First-principles data

Calculations on the reaction Hf(N(CH3)2)2* → Hf(CH3NCH2)(N(CH3)2)* + H* on Hf/N-terminated HfN(100) with rev-vdW-DF2 (remark: this method puts whole depositions too far uphill; the program warned about an electronic state) yield a ΔE of reaction with adsorbates at infinite separation of 0.07 eV. With optB88-vdW//rev-vdW-DF2, we obtain for the surface reaction Al(CH3CH(CH2)CH3)3F(ads) + RuF4(ads) → Al(CH3CH(CH2)CH3)2F(ads) + Ru(CH3CH(CH2)CH3)F4(ads) on RuAl(100) with Al termination (remark: this method puts whole depositions too far uphill) a ΔE of reaction with adsorbates at infinite separation of 0.13 eV. Calculations on the reaction [C6H13S]* + Hf(NMe2)4 → NMe2* + [C6H13S]Hf(NMe2)3 (Hf(NMe2)4 = tetrakis(dimethylamido)hafnium) at a full inhibitor layer of hexanethiol (bound by HexSH + OH* → C6H13S* + H2O; 4.2 per nm²), less one molecule per cell, on amorphous HfO$_2$ with 6.7×10¹⁴ OH/cm² (slab cell with a surface area of 1.19 nm²) with rev-vdW-DF2//r²SCAN+rVV10 (remark: not checked against measurements; one patch of a glass that a learned potential made; the separated products may be too high) yield an energy of the separated products relative to the separated reactants of 0.07 eV. With RPBE//rev-vdW-DF2, we obtain for SiIN(CH$_3$)$_2$(ads) → N(CH$_3$)$_2$(ads) + SiI(ads) on TiSi(210) (Si termination, cell axes b < c < a) (remark: not checked against measurements) a ΔE of reaction with adsorbates at infinite separation of 0.55 eV. Calculations on the splitting of surface-bound Ta(NH$_3$)F$_2$ into surface-bound TaF$_2$ and NH$_3$ on the nitrogen-terminated (10-11) face of the epsilon phase of TaN with RPBE//rev-vdW-DF2 (remark: this method puts whole depositions too far uphill) yield a ΔE of reaction with adsorbates at infinite separation of -0.44 eV. Calculations on the elementary step CH$_3$CH$_2$OH* → CH$_3$CH$_2$O* + H* on F-covered Ir(111) with 11.6 preadsorbed F atoms per nm² (lateral cell area: 1.03 nm²) with RPBE//rev-vdW-DF2 (remark: not checked against measurements) yield a ΔE of reaction with adsorbates at infinite separation of 0.62 eV. Calculations on the reaction O-H* + Ru(EtCp)2 → O-Ru(EtCp)* + EtCpH (Ru(EtCp)2 = bis(ethylcyclopentadienyl)ruthenium) at a full inhibitor layer of (3-aminopropyl)triethoxysilane (bound by APTES + H* → SiC7H18NO2* + C2H6O; 1.4 per nm²) on amorphous SiO$_2$ with 4.1×10¹⁴ OH/cm² (slab cell with a surface area of 1.45 nm²) with ωB97M-V//r²SCAN+rVV10 (remark: not checked against measurements; one patch of a glass that a learned potential made; the slab has a lower form) yield a reaction energy with the products still adsorbed, referenced to the separated reactants of 1.18 eV. With rev-vdW-DF2, we obtain for surface decomposition of CH$_3$C(CH)NH$_2$* to CH$_3$C(CH)NH* + H* on the Si termination of CoSi$_2$(111) (remark: not checked against measurements) a ΔE of reaction with adsorbates at infinite separation of -0.61 eV. With r²SCAN+rVV10, we obtain for the reaction Si-O + H2 → Si-H + H-O of one molecule with one Si-O bond in carbon-doped oxide (SiCOH) with one CH3 per Si (amorphous Si$_{22}$C$_{22}$O$_{33}$H$_{66}$ model) (cleavage of one 1.63 Å bond chosen for a low-lying product, between an attacked Si bonded to 3 O and 1 C and a leaving O bridging 2 Si at an angle of 135°) (remark: this method missed its lab check on reaction energies; the glass is a bond-switching model) an E(product) − E(empty glass) − E(free molecule) of 0.81 eV. Calculations on the reaction HfCl4 → HfCl3* + Cl* at a full inhibitor layer of butyl(dimethylamino)dimethylsilane (bound by SiMe2(nBu)(NMe2) → SiC8H20N* + ½ H2; 2.0 per nm²), less one molecule per cell, on bare W(110) (1.48 nm² cell) with optB88-vdW//r²SCAN+rVV10 (remark: not checked against measurements) yield a reaction energy with the products still adsorbed, referenced to the separated reactants of -2.26 eV. Calculations on the reaction Si-F + HCl → Si-Cl + HF of one molecule with one Si-F bond in 7 at.% F-doped silica glass (SiOF) modeled as Si$_{36}$F$_8$O$_{68}$ (at one bond of length 1.58 Å chosen for a low saddle-point energy, nearest-neighbour distances of the attacked Si 1.58 Å (F) and 1.60, 1.61, 1.61 Å (O), leaving F coordinated to 1 Si) with rev-vdW-DF2 on r²SCAN+rVV10 geometries (remark: the same calculation in r2SCAN+rVV10 missed its lab check on reaction energies; the glass is a bond-switching model) yield a net reaction energy (zero at infinitely separated molecule and glass, byproduct evolved as free gas, exothermic negative) of 0.48 eV. Calculations on the surface reaction MoO(OH)* + H* ⟶ MoO* + H$_2$O* on the Mo(321) slab with r²SCAN+rVV10//rev-vdW-DF2 (remark: this method puts whole depositions too far uphill) yield a ΔE of reaction with adsorbates at infinite separation of 1.34 eV. Calculations on the reaction Ru(dmbd)(CO)3 → Ru(dmbd)(CO)2* + CO (Ru(dmbd)(CO)3 = tricarbonyl(2,3-dimethylbutadiene)ruthenium) on hydroxylated monoclinic ZrO2(-111), with 4.5 bridging OH per nm² (1.33 nm² cell) with r²SCAN+rVV10 (remark: not checked against measurements) yield a reaction energy with the products still adsorbed, referenced to the separated reactants of 0.23 eV, an energy of the separated products relative to the separated reactants of 0.39 eV and a reaction energy for desorption of the gaseous product of 0.16 eV. Calculations on the reaction Ta(CH3NCH2)(N(CH3)2)4* → Ta(N(CH3)2)4* + CH3NCH2* on Al-terminated Al3Ta(110) with optB88-vdW//rev-vdW-DF2 (remark: this method puts whole depositions too far uphill) yield a ΔE of reaction with adsorbates at infinite separation of -0.80 eV. With optB88-vdW//rev-vdW-DF2, we obtain for the reaction cyclo[C(CHCH3)CHCHCHCH]* + O* → cyclo[C(CHCH2)CHCHCHCH]* + OH* on Rh(211) (remark: not checked against measurements) a ΔE of reaction with adsorbates at infinite separation of -0.42 eV. With rev-vdW-DF2, we obtain for the dissociation of adsorbed CH$_3$C(C)C(C)CH$_2$ into adsorbed CH$_2$C(C)C(C)CH$_2$ and H on Ru(10-15) (remark: not checked against measurements) a ΔE of reaction with adsorbates at infinite separation of -0.15 eV.